Calculated properties

crystal; case; method; remark; result
a-SiO₂/a-InGaZnO₄ stack (model 2); "In atom (bonded to 1 N at 2.10 Å and 4 O at 2.14 to 2.18 Å; bonded to the added N; 0.1 Å into the amorphous InGaZnO4 from the interface) at an O vacancy with added N (charge 0; spin moment 1 μB; 1.8 Å into the amorphous SiO2 from the interface) in a stack"; r2SCAN ΔSCF on HSE06 geometries; "atoms' shifts narrowly missed their lab check; one small model of the interface; the mean of any spin-split line"; core-level In 3d binding-energy shift (relative to the mean line inside the amorphous InGaZnO4 without the defect) -0.03 eV
amorphous InGaZnO4 (cooled at 3 K/ps); "In atom (neighbours O at 2.11, 2.14, 2.18 and 2.27 Å; H at 1.76 Å; nearest metal Zn at 2.91 Å; 1.76 Å from the defect) at an O vacancy holding two H (charge 0; as two H on metals; the missing O was bonded to 2 In and 2 Zn; nearest metals In at 2.0 Å, Zn at 2.0 Å, Zn at 2.2 Å, In at 2.7 Å and Ga at 3.3 Å)"; LAK ΔSCF on r2SCAN geometries; "not checked against measurements; a learned potential made the glass"; core-level In 3d binding-energy shift (relative to its element's mean in the defect-free film) -0.08 eV